Simulation summary

optB88-vdW//rev-vdW-DF2 gives Pd6P (P2_1/c) (remark: not checked against measurements; counts from a falsely ferromagnetic state of an element) a formation enthalpy at 298 K including harmonic vibrational contributions, with solid Pd and black phosphorus as reference states of -0.280 eV per atom.